DFT results

| Formula | Symmetry | System | Method | Remark | Result |
|---|---|---|---|---|---|
| Y4AlGa3O12 | P-1 | - | hybrid DFT (HSE06) | - | average distance from Al to its 6 nearest neighbors 1.927 Å |
| gadolinium diboride | - | (11-20)-oriented film, thickness of about 8 Å, with substitution of the outermost Gd by Y | DFT (PBEsol) | - | total magnetic moment per atom 1.42 μB/atom |
| Pb4SnS3Se2 | Imm2 | neutral Pb-on-Se antisite (next to 6 Pb), 30-atom cell, from the pure elements | DFT (LDA) | doubtful: it includes the strain energy of another functional's geometry | energy of formation 2.41 eV |
| YHf4Co5 (110) surface | P4/mmm | 8.9 Å slab | HSE12s | doubtful | workfunction 3.95 eV |
| iron disilicide | Cmce | Ir_Si (site 2 of 2), site fraction 1/16 | optB88-vdW | doubtful: it includes the strain energy of another functional's geometry | substitutional energy 1.63 eV |
| Li2CaBr4 | C2/m | - | DFT (PBEsol) | - | formation energy -1.87 eV atom⁻¹ |
| Nb2S9 | P-1 | - | MACE-MPA-0+D3(BJ) (machine-learned potential) | - | G_VRH 12.68 GPa; E_VRH 32.33 GPa; νH 0.275 |
| cesium graphite (10-10) surface | P6/mmm | 17.2 Å slab | rSCAN | - | density of states within about 0.2 eV of the Fermi energy 0.366 states/eV per atom |
| Hf2Co2Zn | Immm | (010) surface, 10.3 Å film | mBEEF | - | density of states within about 0.2 eV of the Fermi energy 0.740 states/eV per atom |
| Ti6CN5 | P-3m1 | P_N (site 3 of 3), site fraction 1/20 | DFT (PBEsol) | - | substitutional energy 4.01 eV |
| Mg3PdAu | Cmcm | - | DFT (PBEsol) | without LO-TO splitting | top zone-centre optical mode 301 cm-1 |
| Na2NiFeF7 | Imma | Co_Ni, site fraction 1/4 | DFT (r2SCAN) | not the ground state | theoretical largest eigenvalue gap in the neighborhood of the Fermi level 0.543 eV; theoretical gap between the highest occupied and lowest unoccupied levels 0.435 eV |
| HfPd5In4 | P4/mmm | (110) surface, 7.0 Å film | r²SCAN+SOC | doubtful | density of states within about 0.2 eV of the Fermi energy 0.524 states/eV per atom |
| Ga5AlSn | P4/mmm | In_Sn, site fraction 1/4 | DFT (PBEsol) | - | density of states within about 0.4 eV of the Fermi energy 0.396 states/eV per atom |
| Ca2PtO4 | Pbam | - | r²SCAN0 | - | theoretical largest eigenvalue gap in the neighborhood of the Fermi level 3.935 eV; theoretical gap between the highest occupied and lowest unoccupied levels 3.935 eV |
| NbV2 (10-10) surface | P63/mmc | 4.4 Å slab | DFT (r2SCAN) | - | workfunction 4.10 eV |